First-principles data

At the r2SCAN level, tetragonal VCrNi8 [P4/m] (+1.2% biaxial strain in the (001) plane) shows a lattice strain Δd/d0 of the (001) planes of -1.524 %.
According to HSE06+D3, CdI2-type SiS2 [P-3m1] (-0.5% uniaxial strain along [11-20]) has a computed energy gap of 2.22 eV.